Simulation summary

Calculations on the anti-NiAs-type NbN (11-20) surface (slab thickness = 7.4 Å) with DFT-PBEsol yield a density of states N(E) averaged over approximately EF ± 0.2 eV of 0.520 states/eV per atom. With PBE+D3(BJ), we obtain for monoclinic VAlSe2S2 (Pm) a density of states N(E) averaged over approximately EF ± 0.2 eV of 0.405 states/eV per atom, a spin polarisation in the vicinity of the Fermi level of 35.89 % and a maximum local spin moment of 0.338 μB. Calculations on the fluorite-type ScH2 (110) surface (Fm-3m) (slab thickness = 10.0 Å) with DFT-r2SCAN yield a density of states N(E) averaged over approximately EF ± 0.2 eV of 0.242 states/eV per atom. Calculations on the tetragonal Au2Ti (001) surface (I4/mmm) (slab thickness = 12.7 Å) with DFT-r2SCAN yield a density of states N(E) averaged over approximately EF ± 0.2 eV of 0.790 states/eV per atom, a spin polarisation in the vicinity of the Fermi level of 22.34 % and a maximum local spin moment of 0.723 μB. Calculations on the rhombohedral Ag (11-20) surface (R-3m) (slab thickness = 7.2 Å) with DFT-r2SCAN yield a density of states N(E) averaged over approximately EF ± 0.2 eV of 0.230 states/eV per atom. With DFT-PBEsol, we obtain for the hexagonal FeCo (11-20) surface (P-6m2) (slab thickness = 4.9 Å) (remark: doubtful) a density of states N(E) averaged over approximately EF ± 0.2 eV of 2.801 states/eV per atom. With PBE+D3(BJ), we obtain for a sheet of VCl3 (R-3) (1 layer) a density of states N(E) averaged over approximately EF ± 0.2 eV of 0.975 states/eV per atom, a spin polarisation in the vicinity of the Fermi level of 100 % and a maximum local spin moment of 1.791 μB. Calculations on a (110) slab of Li (thickness of about 7 Å, with substitution of the outermost Li by Ca) with DFT (LDA) yield a density of states N(E) averaged over approximately EF ± 0.2 eV of 1.370 states/eV per atom. With revPBE, we obtain for the orthorhombic ordered Hf0.5Ti0.5Si (010) surface (Pmc21) (slab thickness = 5.1 Å) a density of states N(E) averaged over approximately EF ± 0.2 eV of 1.043 states/eV per atom. With DFT-PBEsol, we obtain for the cubic InCdNiLi (110) surface (F-43m) (slab thickness = 9.0 Å) a density of states N(E) averaged over approximately EF ± 0.2 eV of 0.438 states/eV per atom. With DFT-r2SCAN, we obtain for the tetragonal In2AuNi3 (100) surface (I4mm) (slab thickness = 7.8 Å) a density of states N(E) averaged over approximately EF ± 0.2 eV of 0.684 states/eV per atom. Calculations on the cubic Co2BeSi (110) surface (Fm-3m) (slab thickness = 5.6 Å) with DFT-PBEsol yield a density of states N(E) averaged over approximately EF ± 0.2 eV of 0.735 states/eV per atom.